Computed values

DFT-PBEsol gives ordered Ta0.2Nb0.8W (P4/mmm) (remark: without LO-TO splitting) a highest zone-center phonon of 264 cm⁻¹.

MACE-MPA-0 (machine-learned potential) predicts that ordered K2Cd0.5Zn0.5Sn (C2/m) (remark: without LO-TO splitting) has a highest zone-center phonon of 196 cm⁻¹.

r²SCAN+D3(BJ) predicts that C4H3BrN2 (P21/c) (at 3 GPa) (remark: without LO-TO splitting) has a highest zone-center phonon of 3208 cm⁻¹.

PET-OMat-S (machine-learned potential) predicts that a 2D sheet of SSeTa (+3% uniaxial strain along a shortest lattice vector, other dimensions held) (remark: without LO-TO splitting) has a highest zone-center phonon of 349 cm⁻¹.